Q: What does PET-OMat-S (machine-learned potential) give for CaMnCr4Se8 (space group F-43m) (-0.5% axial strain in the [111] direction)?
A: The ΔE vs. the undeformed cell is 0.058 meV/atom and the axial stress under uniaxial loading (tensile positive) is -0.204 GPa.

Task: estimate the HSEsol result for ordered Mg0.25Cd0.75ZnZr (space group I4mm).
Answer: V/N 19 Å3/atom

Task: estimate the hybrid DFT (HSE06) result for rhombohedral BaTiO3 (space group R3m) (+3% biaxial strain in the (10-10) plane, other dimensions held).
Answer: theoretical band gap 4.1 eV
In the lab, unstrained BaTiO3 (tetragonal, P4mm) shows a band gap of 3.2 eV.

Q: What does BEEF-vdW give for HfCoGe (space group P4/nmm)?
A: The heat of formation is -0.6 eV/atom.

Q: What does DFT (r2SCAN) give for iron disilicide (space group P4/mmm) ((001) biaxial strain, ε = -1.6%) (remark: without LO-TO splitting)?
A: The maximum zone-center phonon frequency (no LO-TO splitting) is 559 1/cm.

Task: estimate the HSE06+D3(BJ) result for WTa2S5Te (space group P3m1).
Answer: mean density of states in a window of roughly ±0.2 eV centred on EF 0.616 states/eV per atom

Q: What does PBEsol0 give for BaYSe2F (space group P4/mmm)?
A: The theoretical smallest valence-to-conduction band gap at the same k-point is 3.299 eV.

Task: estimate the DFT-LDA result for GaSnSb (space group P-3m1).
Answer: heat of formation 0.0 eV/atom

Task: estimate the r²SCAN+rVV10 result for BaPd2Si (space group R-3m).
Answer: V/N 22 Å3/atom

Q: What does DFT (r2SCAN) give for InNi2Si2 (space group I4/mmm)?
A: The mass per unit volume is 6.523 g/cm^3, the average nearest-neighbor distance is 2.448 Å, the lattice constant a is 3.989 Å, the lattice parameter c is 9.229 Å and the avg. NN distance at the In site (16 neighbors) is 3.051 Å.

Q: What does DFT (r2SCAN) give for B2NP (space group P3m1)?
A: The hole effective mass (harmonic mean over directions) is 0.313 mₑ.

Q: What does rVV10 give for 2H-vanadium(IV) telluride?
A: The mean density of states in a window of roughly ±0.2 eV centred on EF is 0.505 states/eV per atom, the near-EF spin polarization is -43.12 % and the maximum local spin moment is 0.977 Bohr magnetons.